DFT results

crystal & space group & system & method & share of Tl p at the bottom of a free layer's empty states [%] \\
\hline
trigonal Tl2Ge3S4 & P-3m1, no. 164 & orbitals: Ge S Tl & r2SCAN+rVV10 & 52 \\